Simulation summary

GaAs:Be ([Be] = 10^18.85 cm⁻³, growth temperature 900 °C, anion share 0.5) | VASP (PBEsol with hybrid band edges) | base-10 logarithm of the hole concentration per cm³ 18.85 | acceptor ionization energy EA 0.0202 eV | log10 of the compensating charge density in e/cm³ 15.48 | supersaturation expressed as a chemical potential difference -0.622 eV
La2RuPdGe2 (Pmmn), (001) surface plane | r2SCAN+rVV10 | work function 2.60 eV
LaPdTl (P-62m) | DFT-r2SCAN | ΔEf -0.75 eV per atom
PbF4 (lead tetrafluoride) (I4/mmm), (001) surface plane | HSE06, with the vacuum from r2SCAN+rVV10 | ionization potential from the HSE06 hybrid functional 12.16 eV | electron affinity χ calculated with HSE06 8.48 eV